{"compound": "Sr2CaPbTe4", "space_group": "P2/m", "system": "uniaxially strained by +1.5% along [001], zero transverse strain", "method": "MACE-MPA-0 (machine-learned potential)", "remark": "without LO-TO splitting", "highest Γ-point phonon frequency [cm⁻¹]": 161}
{"compound": "Cu3Sn", "space_group": "Pm-3m", "method": "HSE06", "remark": "without LO-TO splitting", "highest Γ-point phonon frequency [cm⁻¹]": 191}
{"compound": "Zr2Ni2Sn", "space_group": "Cmmm", "system": "+1.5% (010) biaxial strain", "method": "PBEsol", "remark": "without LO-TO splitting", "highest Γ-point phonon frequency [cm⁻¹]": 251}
{"compound": "Ti3Cu2", "space_group": "I4/mmm", "method": "PET-OMat-S (machine-learned potential)", "remark": "without LO-TO splitting", "highest Γ-point phonon frequency [cm⁻¹]": 294}
{"compound": "beta1-Cu3Al", "space_group": "Fm-3m", "system": "+0.75% uniaxial strain along [111]", "method": "r²SCAN", "remark": "without LO-TO splitting", "highest Γ-point phonon frequency [cm⁻¹]": 302}
{"compound": "AlVO4", "space_group": "F-43m", "method": "BLYP+U", "remark": "without LO-TO splitting", "highest Γ-point phonon frequency [cm⁻¹]": 999}
{"compound": "layered LiNbO2", "system": "+2% (10-10) biaxial strain", "method": "r2SCAN+D3(BJ)-ATM", "remark": "without LO-TO splitting", "highest Γ-point phonon frequency [cm⁻¹]": 704}
{"compound": "Ba3Sc2S6", "space_group": "I4/mmm", "method": "r2SCAN+D3(BJ)", "remark": "without LO-TO splitting", "highest Γ-point phonon frequency [cm⁻¹]": 415}
{"compound": "RuGe2", "space_group": "C2/m", "system": "under 20 GPa pressure", "method": "PBEsol", "remark": "without LO-TO splitting", "highest Γ-point phonon frequency [cm⁻¹]": 389}
{"compound": "La2Ge2Se", "space_group": "R-3m", "method": "LDA", "remark": "without LO-TO splitting", "highest Γ-point phonon frequency [cm⁻¹]": 193}
{"compound": "Ca2AgO6I", "space_group": "R3", "system": "uniaxial strain ε = +1.5% along [1-100]", "method": "PBEsol", "remark": "without LO-TO splitting", "highest Γ-point phonon frequency [cm⁻¹]": 658}
{"compound": "CsRbTe2", "space_group": "Pmc21", "system": "-1% (001) biaxial strain", "method": "PBEsol", "remark": "without LO-TO splitting", "highest Γ-point phonon frequency [cm⁻¹]": 162}
{"compound": "PbZn3Se2Te2", "space_group": "Cm", "method": "HSE06", "remark": "without LO-TO splitting", "highest Γ-point phonon frequency [cm⁻¹]": 213}
{"compound": "Cd3PBrI2", "space_group": "Pm", "system": "uniaxial strain ε = +0.75% along [010]", "method": "r²SCAN", "remark": "without LO-TO splitting", "highest Γ-point phonon frequency [cm⁻¹]": 342}
{"compound": "AgGa2PTe2", "space_group": "I-4m2", "method": "SevenNet-0 (machine-learned potential)", "remark": "without LO-TO splitting", "highest Γ-point phonon frequency [cm⁻¹]": 295}
{"compound": "CdZn5Se2Te4", "space_group": "P3m1", "method": "Stillinger-Weber (force field)", "remark": "without LO-TO splitting", "highest Γ-point phonon frequency [cm⁻¹]": 305}